Simulation summary

At the PBEsol+DMFT level, Fe5S4 (I4/m) shows a largest lasting magnetic moment of any d shell in the paramagnetic regime of 2.436 Bohr magnetons and a max. d-shell μ_inst of 2.739 Bohr magnetons. According to PBEsol+DMFT, TiGe (P21/m) has a largest lasting magnetic moment of any d shell in the paramagnetic regime of 0.104 Bohr magnetons, a max. d-shell μ_inst of 1.645 Bohr magnetons and a QP mass enhancement of 1.171. At the PBEsol+DMFT level, TiTa2W3 (Amm2) shows a largest lasting magnetic moment of any d shell in the paramagnetic regime of 0.216 Bohr magnetons, a max. d-shell μ_inst of 1.615 Bohr magnetons and a QP mass enhancement of 1.068. According to PBEsol+DMFT, Cu4S3O (I-42m) has a largest lasting magnetic moment of any d shell in the paramagnetic regime of 0.032 Bohr magnetons, a max. d-shell μ_inst of 0.535 Bohr magnetons and a QP mass enhancement of 1.039.